CaCoNiGe$_{2}$ (space group I$\bar{4}$m2)
functional: HSE06
calculated band gap: 0.00 eV

WCrB (001) surface (space group Pnma), thickness t = 10.6 Å
functional: HSE06
calculated band gap: 0.00 eV